First-principles data

Q: What does DFT-PBE give for Ti3MoSi3Ge (Pm, No. 6) (+3% biaxial strain in the (001) plane, other dimensions held)?
A: The mean distance to the nearest neighbour is 2.555 Å, the shortest distance from Mo to its first shell of neighbours is 2.611 Å and the longest distance from Mo to its first shell of neighbours is 2.850 Å.

Q: What does DFT-PBEsol give for copper indium scandium oxide (Cu2InScO4) (C2/m, No. 12) (on the lattice of Cu2InAlO4)?
A: The mean distance to the nearest neighbour is 1.852 Å and the mean distance from the Sc site to its 6 nearest neighbours is 2.049 Å.

Q: What does DFT-PBE give for a sheet of HfTiAs2Br2 (+1% biaxial strain in its plane)?
A: The mean distance to the nearest neighbour is 2.617 Å, the height between the outermost atoms is 3.219 Å, the shortest distance from Hf to its first shell of neighbours is 2.608 Å and the longest distance from Hf to its first shell of neighbours is 2.840 Å.

Task: estimate the DFT-r2SCAN result for TiWO5 (Pmn21) (+1.5% shear strain between [010] and [100]).
Answer: mean distance to the nearest neighbour 1.809 Å, shortest distance from Ti to its first shell of neighbours 1.704 Å and longest distance from Ti to its first shell of neighbours 1.704 Å

Task: estimate the rev-vdW-DF2 result for InAlSeTe (P3m1, No. 156) (on the lattice of InGaSeTe).
Answer: mean distance to the nearest neighbour 2.664 Å and mean distance from the Al site to its 4 nearest neighbours 2.636 Å

Task: estimate the DFT-PBEsol result for chromium molybdenum nitride (CrMoN2) (P3m1, No. 156) (-1.5% biaxial strain in the (0001) plane, other dimensions held).
Answer: mean distance to the nearest neighbour 2.048 Å, shortest distance from Mo to its first shell of neighbours 2.095 Å and longest distance from Mo to its first shell of neighbours 2.168 Å

Q: What does DFT-PBEsol give for Li6S2HI (C2, No. 5) (+3% biaxial strain in the (001) plane, other dimensions held)?
A: The mean distance to the nearest neighbour is 2.256 Å, the shortest distance from H to its first shell of neighbours is 1.892 Å and the longest distance from H to its first shell of neighbours is 1.911 Å.

Task: estimate the DFT-PBE result for ordered CsCl0.5Br0.5 (C2/m, No. 12) (+1.6% biaxial strain in the (001) plane, other dimensions held).
Answer: mean distance to the nearest neighbour 3.609 Å, shortest distance from Br to its first shell of neighbours 3.643 Å and longest distance from Br to its first shell of neighbours 3.728 Å

Q: What does DFT (LDA) give for the Ru-Co-Ni compound RuCoNi2 (C2/m, No. 12) (on the lattice of FeCoNi2)?
A: The mean distance to the nearest neighbour is 2.410 Å and the mean distance from the Ru site to its 12 nearest neighbours is 2.438 Å.

Task: estimate the DFT-PBE result for lithium vanadium niobium oxide (Li2VNbO6) (Amm2, No. 38) (on the lattice of Li2TaNbO6).
Answer: mean distance to the nearest neighbour 1.852 Å and mean distance from the V site to its 5 nearest neighbours 1.854 Å

Task: estimate the DFT-PBEsol result for a sheet of HfZrP2Br2 (on the lattice of HfZrP2Cl2).
Answer: mean distance to the nearest neighbour 2.589 Å, height between the outermost atoms 3.213 Å and mean distance from the Br site to its 3 nearest neighbours 2.829 Å

Q: What does DFT-PBEsol give for Cd3Zn2S3Se2 (Cm) (+3.38% shear strain between [001] and [010])?
A: The mean distance to the nearest neighbour is 2.407 Å, the shortest distance from Se to its first shell of neighbours is 2.434 Å and the longest distance from Se to its first shell of neighbours is 2.628 Å.

Q: What does DFT-PBEsol give for sodium gold oxide (NaAuO) (Cmme, No. 67) (on the lattice of InAuO)?
A: The mean distance to the nearest neighbour is 2.116 Å and the mean distance from the Na site to its 2 nearest neighbours is 2.334 Å.

Q: What does PBE+D3(BJ) give for ordered AlSe0.5S0.5 (R3m, No. 160) (on the lattice of Ga2SeS)?
A: The mean distance to the nearest neighbour is 2.398 Å and the mean distance from the Al site to its 4 nearest neighbours is 2.439 Å.

Q: What does DFT-PBE give for LaScNb2O8 (C2) (on the lattice of LaYNb2O8)?
A: The mean distance to the nearest neighbour is 1.973 Å and the mean distance from the Sc site to its 8 nearest neighbours is 2.362 Å.

Q: What does DFT-PBEsol give for the Ru-Rh compound Ru7Rh3 (P-6m2, No. 187) (+4.5% shear strain between [1-100] and [0001])?
A: The mean distance to the nearest neighbour is 2.587 Å, the shortest distance from Ru to its first shell of neighbours is 2.571 Å and the longest distance from Ru to its first shell of neighbours is 2.703 Å.

Task: estimate the DFT-PBE result for gallium antimonide (GaSb) (Pmmn, No. 59) (on the lattice of InSb).
Answer: mean distance to the nearest neighbour 3.067 Å and mean distance from the Ga site to its 8 nearest neighbours 3.210 Å

Q: What does DFT-PBEsol give for InB2N3 (Cmc2_1, No. 36) (+1.5% biaxial strain in the (100) plane, other dimensions held)?
A: The mean distance to the nearest neighbour is 1.685 Å, the shortest distance from In to its first shell of neighbours is 2.144 Å and the longest distance from In to its first shell of neighbours is 2.378 Å.

Task: estimate the DFT-PBE result for NbWCN (Pmm2, No. 25) (+2.25% shear strain between [001] and [010]).
Answer: mean distance to the nearest neighbour 2.194 Å, shortest distance from Nb to its first shell of neighbours 2.238 Å and longest distance from Nb to its first shell of neighbours 2.260 Å

Task: estimate the DFT-PBEsol result for a sheet of ordered Sb2S0.5Se2.5.
Answer: mean distance to the nearest neighbour 2.795 Å, height between the outermost atoms 6.829 Å, lattice constant a 3.968 Å, lattice constant b 6.871 Å and mean distance from the Sb site to its 6 nearest neighbours 2.846 Å

Task: estimate the DFT-PBEsol result for BaSrHf2O6 (P4/mmm) (+2% uniaxial strain along [001], other dimensions held).
Answer: mean distance to the nearest neighbour 2.245 Å, shortest distance from Sr to its first shell of neighbours 2.914 Å and longest distance from Sr to its first shell of neighbours 2.923 Å

Task: estimate the rVV10 result for GeSe (Pnma) (on the lattice of SnSe).
Answer: mean distance to the nearest neighbour 2.597 Å and mean distance from the Ge site to its 3 nearest neighbours 2.683 Å

Task: estimate the DFT-r2SCAN result for RbI (Fm-3m) (on the lattice of KI).
Answer: mean distance to the nearest neighbour 3.547 Å and mean distance from the Rb site to its 6 nearest neighbours 3.547 Å

Q: What does DFT-PBEsol give for HfSSe (Cm) (on the lattice of TiSSe)?
A: The mean distance to the nearest neighbour is 2.515 Å and the mean distance from the Hf site to its 6 nearest neighbours is 2.540 Å.

Q: What does DFT-PBEsol give for Ti2AlGaO6 (R3) (+3% biaxial strain in the (0001) plane, other dimensions held)?
A: The mean distance to the nearest neighbour is 1.942 Å, the shortest distance from O to its first shell of neighbours is 1.906 Å and the longest distance from O to its first shell of neighbours is 2.329 Å.

Q: What does DFT-PBEsol give for the Al-Cu compound Al2Cu3 (R-3m, No. 166) (on the lattice of Co2Cu3)?
A: The mean distance to the nearest neighbour is 2.448 Å and the mean distance from the Al site to its 12 nearest neighbours is 2.534 Å.

Task: estimate the rev-vdW-DF2 result for copper tin oxide (CuSn3O4) (P4mm, No. 99) (+4.5% biaxial strain in the (100) plane, other dimensions held).
Answer: mean distance to the nearest neighbour 2.151 Å, shortest distance from Cu to its first shell of neighbours 1.953 Å and longest distance from Cu to its first shell of neighbours 2.028 Å

Task: estimate the DFT-PBEsol result for scandium indium gallium nitride (Sc2In3GaN6) (Cm, No. 8) (+2.4% biaxial strain in the (001) plane, other dimensions held).
Answer: mean distance to the nearest neighbour 2.207 Å, shortest distance from N to its first shell of neighbours 2.155 Å and longest distance from N to its first shell of neighbours 2.498 Å

Task: estimate the DFT-PBEsol result for CaPbZrTiO6 (Pm) (+3% biaxial strain in the (010) plane, other dimensions held).
Answer: mean distance to the nearest neighbour 2.017 Å, shortest distance from Ti to its first shell of neighbours 1.743 Å and longest distance from Ti to its first shell of neighbours 2.066 Å

Q: What does DFT-PBE give for platinum indium phosphide (Pt5InP) (P4/mmm, No. 123) (+1% biaxial strain in the (110) plane, other dimensions held)?
A: The mean distance to the nearest neighbour is 2.571 Å, the shortest distance from In to its first shell of neighbours is 2.825 Å and the longest distance from In to its first shell of neighbours is 2.931 Å.

Q: What does DFT-PBEsol give for TaWCN (Cm, No. 8) (+4.5% uniaxial strain along [010], other dimensions held)?
A: The mean distance to the nearest neighbour is 2.197 Å, the shortest distance from W to its first shell of neighbours is 2.213 Å and the longest distance from W to its first shell of neighbours is 2.260 Å.

Q: What does DFT-r2SCAN give for ScGaGeSiO7 (P1) (-3% biaxial strain in the (001) plane, other dimensions held)?
A: The mean distance to the nearest neighbour is 1.718 Å, the shortest distance from Ga to its first shell of neighbours is 1.861 Å and the longest distance from Ga to its first shell of neighbours is 1.985 Å.